First-principles data

Al₂GeS in I-42d, tetragonal, under 4 GPa pressure | mBJ | electron effective mass: 0.34 m_e